First-principles data

[DFT-r2SCAN] NaYGeO4 [Pnma]: square root of the a-axis mean-square displacement of Ge at 298 K = 0.068 Å, root-mean-square displacement of germanium atoms along b at 298 K = 0.075 Å, rms displacement of Ge along c at 298 K = 0.067 Å, square root of the a-axis mean-square displacement of O at 298 K = 0.088 Å, root-mean-square displacement of oxygen atoms along b at 298 K = 0.093 Å, rms displacement of O along c at 298 K = 0.086 Å
[DFT-r2SCAN] IrBa₂O₅ [#62], at 600 K: third- to second-order force ratio F3/F2 in percent at classical thermal displacements = 25, four-phonon scattering as a percentage of all scattering of heat-carrying phonons = 19, percent of lattice heat conduction due to interband phonon tunneling = 42
[r²SCAN + spin-orbit coupling] Ruddlesden–Popper Ti₂Sr₃O₇ [#139], conduction-band electrons: peak thermoelectric power factor per relaxation time at 300 K = 8.8 ×10¹⁰ W/(m K² s), peak thermoelectric power factor per relaxation time at 600 K = 20 ×10¹⁰ W/(m K² s), peak thermoelectric power factor per relaxation time at 900 K = 31 ×10¹⁰ W/(m K² s)
[DFT-HSE06] Mg2AsPO7 [Cm]: ion-clamped dielectric constant = 2.74, refractive index = 1.65, birefringence Δn = 0.040, sub-bandgap reflectance = 0.061, high-frequency polarizability α∞ = 10.8 Å³ per formula unit
[r²SCAN + spin-orbit coupling] SbOF₃ [#2], positive charge carriers (holes) (remark: The holes are so heavy that they may hop rather than move in bands, which the calculation assumes): thermoelectric power at 900 K and a carrier density of 1e+18 cm⁻³ = 826 uV/K, thermoelectric power at 900 K and a carrier density of 1e+19 cm⁻³ = 628 uV/K, thermoelectric power at 900 K and a carrier density of 1e+20 cm⁻³ = 430 uV/K, thermoelectric power at 900 K and a carrier density of 1e+21 cm⁻³ = 230 uV/K
[HSE06 + spin-orbit coupling] Sr₂OCN₂ [#166], positive charge carriers (holes): thermoelectric power at 900 K and a carrier density of 1e+18 cm⁻³ = 816 uV/K, thermoelectric power at 900 K and a carrier density of 1e+19 cm⁻³ = 617 uV/K, thermoelectric power at 900 K and a carrier density of 1e+20 cm⁻³ = 420 uV/K, thermoelectric power at 900 K and a carrier density of 1e+21 cm⁻³ = 228 uV/K
[r²SCAN + spin-orbit coupling] SnAg₄P₁₀ [#160], conduction-band electrons (remark: The undoped crystal's own electrons and holes change the coefficient by 10 μV/K or more up to 10¹⁹ per cm³ at 300 K, up to 10²⁰ at 600 K and up to 10²⁰ at 900 K, and the second set's often at heavier doping and lower temperature too. Those values, of which some even have their sign reversed, hang on the overlap, and on giving electrons and holes the same relaxation time. r2SCAN can close a real gap. HSE06 gives these bands no gap): thermoelectric power at 900 K and a carrier density of 1e+18 cm⁻³ = -12 uV/K, thermoelectric power at 900 K and a carrier density of 1e+19 cm⁻³ = -17 uV/K, thermoelectric power at 900 K and a carrier density of 1e+20 cm⁻³ = -60 uV/K, thermoelectric power at 900 K and a carrier density of 1e+21 cm⁻³ = -66 uV/K
[r²SCAN and r²SCAN+rVV10] ZnMgTe₂ [#156]: ion-clamped dielectric constant = 6.29, ionic contribution to the dielectric constant = 2.55, refractive index = 2.51, birefringence Δn = 0.036, sub-bandgap reflectance = 0.185, high-frequency polarizability α∞ = 18.7 Å³ per formula unit